| Crystal | Symmetry | Functional | Remark | Formation energy per atom [eV atom⁻¹] |
|---|---|---|---|---|
| ordered InSe₀.₅S₀.₅ | R3m | GGA-PBEsol | - | -0.46 |
| CuSrGe₂ | R3̄m | MACE-MPA-0 (machine-learned potential) | - | -0.34 |
| strontium metavanadate | C2/m | GGA-PBEsol | - | -2.67 |
| Hf3NbC2N2 | Cmmm | LAK | doubtful: it includes the strain energy of another functional's geometry | -1.35 |
| Ga3AlAsSb3 | Cm | GGA-PBEsol | - | -0.16 |
| ordered PbZn₁.₅Cd₀.₅O₃ | C2 | AM05 | - | -1.15 |
| AuPtCa₂P₂ | P6̄m2 | optPBE-vdW | - | -1.03 |
| ordered Ga₀.₂₅Al₀.₇₅As₀.₅Sb₀.₅ | P3m1 | r²SCAN | - | -0.36 |
| tantalum diarsenide | P4/nmm | PET-OMAD-S (machine-learned potential) | - | -0.31 |
| ordered Sn₀.₅Ge₀.₅S₀.₅Te₀.₅ | R3m | GGA-PBEsol | - | -0.26 |
| HSbS₂ | C2/m | vdW-DF3-opt1 | - | -0.29 |
| TiHf₂S₆ | C2/m | rVV10 | - | -1.60 |
| ordered Mg₀.₄Cd₀.₂Zn₀.₄S | I4̄m2 | PET-OMAD-S (machine-learned potential) | - | -1.01 |
| BaLi₂GeSe₂S₂ | Fmm2 | GGA-PBEsol | - | -1.23 |
| PtCa₂P | Amm2 | vdW-DF2 | doubtful: it relaxed to a cell whose proportions differ from the given one's by over 8% | -1.15 |
| MgNbPd6 | P4/mmm | PET-OMAD-S (machine-learned potential) | - | -0.54 |
| TaAlSeCl4 | C2 | r²SCAN | - | -1.08 |
| AlEr₂La | P4/mmm | MACE-MPA-0 (machine-learned potential) | - | -0.20 |
| Ti5Ir3 | P4/mmm | AM05 | - | -0.73 |
| Ag₃CuNb₈ | I4mm | PET-OMAD-S (machine-learned potential) | - | 0.11 |
| CdPb₅Se₆ | C2/m | GGA-PBEsol | - | -0.52 |
| chalcopyrite SnMgP₂ | - | r²SCAN | - | -0.42 |
| PbHg₂GeP₄ | I4̄ | OFR2 | - | 0.09 |
| Ag₃Mo | Pmmm | r²SCAN | - | 0.50 |